tetragonal Hf2CrZn in P4/mmm, No. 123 was studied in GGA-PBEsol, where its theoretical band gap equals 0.0 eV.
Within PBEsol+DMFT, rhombohedral Co4Fe in R-3m, No. 166 is found to have a theoretical band gap of 0.0 eV.